compound	case	functional	remark	Ge 3d5/2 BE (vs. E_vac of the adsorbate-free surface, one-point calibration to experiment) [eV]	Ge 3d5/2 relative binding energy (substrate line set to zero) [eV]
bare Ge(100), with buckled dimers (p(2×2))	surface Ge atom (bonded to 3 Ge, and to Ta of the adsorbate; 0.4 Å below the adsorbate-free surface's top heavy atom) beside intact adsorbed TaCl5, coverage 0.78 per nm²	HSE06 ΔSCF on r2SCAN+rVV10 geometries	its lab check passed, but had no case like this; a 3p hole stands in for the 3d one	33.60	-0.22